When the reaction RuCl2(CO)3* → RuCl2(CO)2* + CO* on Ru(0001) precovered with 3.9 Cl per nm² (1.02 nm² cell) is calculated with rev-vdW-DF2 (remark: this method missed its lab check on clean surfaces' barriers; the saddle has no imaginary mode on a rigid slab; the layer rearranges into a higher form than its reference, and a lower one may exist), the transition-state destabilization relative to the clean surface, both energies referenced to the gas (positive = less stable) is 0.77 eV.
When loss of CH₃ from adsorbed Ta(CH₃)₃Cl₂, giving Ta(CH₃)₂Cl₂* and CH₃*, on Si-terminated TaSi₂(101̄2) already carrying 6.5 CH₃ per nm² (in-plane cell area 1.53 nm²) is calculated with rev-vdW-DF2 (remark: this method missed its lab check on clean surfaces' barriers; the surface itself rearranges; the layer rearranges into a higher form than its reference, and a lower one may exist; it binds differently on the clean surface), the transition-state destabilization relative to the clean surface, both energies referenced to the gas (positive = less stable) is 1.77 eV.
When the reaction Ir(MeCp)(cod)* → Ir(cyclo[C(CH2)CHCHCHCH])(cod)* + H* on Ir(111) precovered with 3.7 NH per nm² (1.61 nm² cell, cod: 1,5-cyclooctadiene) is calculated with RPBE//rev-vdW-DF2 (remark: the layer has a lower arrangement that the search missed; the search may have missed a lower arrangement of the layer; it binds differently on the clean surface), the transition-state destabilization relative to the clean surface, both energies referenced to the gas (positive = less stable) is 0.92 eV.
We ran RPBE//rev-vdW-DF2 on the reaction CH₃OH* + F* → CH₃O* + HF* on Mo(321) precovered with 10.8 F per nm² (in-plane cell area 1.11 nm²) (remark: it binds differently on the clean surface) and found that its transition-state destabilization relative to the clean surface, both energies referenced to the gas (positive = less stable) is 1.62 eV.